The Fe_Zr defect in monoclinic zirconium dioxide (charge 0, spin 2, about C1 symmetry, nucleus: Zr with 7 O at 2.04 to 2.27 Å, 3.15 Å from the atom with the most spin) was studied in DD-PBE0 on HSE06 geometries (remark: hardly checked against measurements for such a metal; the ground state is unsure; the isotropic part lacks core polarization), where its ⁹¹Zr dipolar hyperfine term T (A∥ = a_iso + 2T) equals -0.67 MHz.